Simulation summary

Ir3AgLa2Ge4 [C222], Ni on the Ir site (4-fold site), 1/9 substitution by MACE-MPA-0 (machine-learned potential) → ΔE_sub 0.16 eV